Simulation summary

BaSrPt (space group Pnma) by r²SCAN, for the best-conducting or the mean polarisation => lowest plasmon energy for the most conductive or the average polarisation 6.74 eV
CaTaN₂ (space group P6₃/mmc) by r²SCAN, for the best-conducting or the mean polarisation => lowest plasmon energy for the most conductive or the average polarisation 1.95 eV
LiMg₂In₂ (space group Cmcm), wavelength: 300, thickness: 10 by PBEsol, for the best-conducting or the mean polarisation => lowest plasmon energy for the most conductive or the average polarisation 11.11 eV
Pt₃Ga₂Al₃Si (space group Imm2) by r²SCAN, for the best-conducting or the mean polarisation => lowest plasmon energy for the most conductive or the average polarisation 2.81 eV
LiMg2Pt (space group Fm-3m) by r²SCAN, for the best-conducting or the mean polarisation (remark: above a zero of ε1 at 3.66 eV that is too damped to count) => lowest plasmon energy for the most conductive or the average polarisation 6.88 eV
SrTl₃ (space group P6₃/mmc) by r²SCAN, for the best-conducting or the mean polarisation => lowest plasmon energy for the most conductive or the average polarisation 9.55 eV
YBF (space group Cmcm) by r²SCAN+rVV10, for the best-conducting or the mean polarisation => lowest plasmon energy for the most conductive or the average polarisation 2.39 eV
NaAuSb (space group F4̄3m) by r²SCAN, for the best-conducting or the mean polarisation (remark: above a zero of ε1 at 2.28 eV that is too damped to count) => lowest plasmon energy for the most conductive or the average polarisation 11.64 eV
LuCBr (space group C2/m) by r²SCAN+rVV10, for the best-conducting or the mean polarisation => lowest plasmon energy for the most conductive or the average polarisation 2.64 eV
Li3MgPd2Ge2 (space group P3m1) by r²SCAN, for the best-conducting or the mean polarisation (remark: above a zero of ε1 at 3.40 eV that is too damped to count) => lowest plasmon energy for the most conductive or the average polarisation 14.76 eV
In₃SbTe₂ (space group P3̄m1) by r²SCAN+rVV10, for the best-conducting or the mean polarisation => lowest plasmon energy for the most conductive or the average polarisation 14.16 eV
Hf₃CTe (space group Cmcm) by r²SCAN, for the best-conducting or the mean polarisation => lowest plasmon energy for the most conductive or the average polarisation 19.10 eV
CaAs (space group P6₃/mmc) by r²SCAN+rVV10, for the best-conducting or the mean polarisation (remark: above a zero of ε1 at 4.34 eV that is too damped to count) => lowest plasmon energy for the most conductive or the average polarisation 6.62 eV
BaZnSb8 (space group P4/nmm) by r²SCAN+rVV10, for the best-conducting or the mean polarisation => lowest plasmon energy for the most conductive or the average polarisation 13.97 eV
PtAu2Al6 (space group I4/mmm) by r²SCAN, for the best-conducting or the mean polarisation => lowest plasmon energy for the most conductive or the average polarisation 2.58 eV
perovskite SrOsO₃ (space group Pnma) by r²SCAN, for the best-conducting or the mean polarisation => lowest plasmon energy for the most conductive or the average polarisation 1.47 eV
NbPdZn₂ (space group Fm3̄m), wavelength: 633, thickness: 10 by r²SCAN, for the best-conducting or the mean polarisation => lowest plasmon energy for the most conductive or the average polarisation 16.38 eV
Li₂BiSb (space group P4/mmm) by r²SCAN, for the best-conducting or the mean polarisation => lowest plasmon energy for the most conductive or the average polarisation 3.93 eV
δ-MoN (space group P6₃mc) by r²SCAN, for the best-conducting or the mean polarisation (remark: above a zero of ε1 at 2.11 eV that is too damped to count) => lowest plasmon energy for the most conductive or the average polarisation 13.46 eV
CaRhPdGe2 (space group I-4m2) by r²SCAN, for the best-conducting or the mean polarisation (remark: above a zero of ε1 at 2.64 eV that is too damped to count) => lowest plasmon energy for the most conductive or the average polarisation 15.08 eV
LiCuSb (space group P6₃mc) by r²SCAN, for the best-conducting or the mean polarisation => lowest plasmon energy for the most conductive or the average polarisation 2.69 eV
InWO₃ (space group Pm3̄m), wavelength: 633, thickness: 200 by PBEsol, for the best-conducting or the mean polarisation (remark: above a zero of ε1 at 1.56 eV that is too damped to count) => lowest plasmon energy for the most conductive or the average polarisation 12.18 eV
ZrNbI₄ (space group Cm), wavelength: 633, thickness: 10 by PBE+D3, for the best-conducting or the mean polarisation => lowest plasmon energy for the most conductive or the average polarisation 0.69 eV, photon energy at which the interband ε_2 reaches 1 for the best-conducting or the mean polarization 0.84 eV
Li₃AlGe (space group R3m) by r²SCAN, for the best-conducting or the mean polarisation => lowest plasmon energy for the most conductive or the average polarisation 13.66 eV
Lu₄S₅ (space group I4/m) by r²SCAN, for the best-conducting or the mean polarisation => lowest plasmon energy for the most conductive or the average polarisation 2.06 eV
LuRh₂In (space group Fm3̄m) by r²SCAN+rVV10, for the best-conducting or the mean polarisation => lowest plasmon energy for the most conductive or the average polarisation 13.97 eV
Lu₂GeC (space group P6₃/mmc), wavelength: 450, thickness: 10 by r²SCAN+rVV10, for the best-conducting or the mean polarisation => lowest plasmon energy for the most conductive or the average polarisation 16.94 eV
Li2PtP (space group P63/mmc), wavelength: 633, thickness: 10 by r²SCAN, for the best-conducting or the mean polarisation => lowest plasmon energy for the most conductive or the average polarisation 17.80 eV
CaY2C6 (space group C2/m), wavelength: 532, thickness: 10 by PBEsol, for the best-conducting or the mean polarisation => lowest plasmon energy for the most conductive or the average polarisation 2.62 eV
SrAu2Ga2 (space group P4/nmm) by r²SCAN, for the best-conducting or the mean polarisation => lowest plasmon energy for the most conductive or the average polarisation 11.73 eV
Pt4CuBi4 (space group P-6m2) by r²SCAN+rVV10, for the best-conducting or the mean polarisation => lowest plasmon energy for the most conductive or the average polarisation 13.36 eV
MgZrS₂ (space group P4/mmm) by r²SCAN, for the best-conducting or the mean polarisation => lowest plasmon energy for the most conductive or the average polarisation 2.98 eV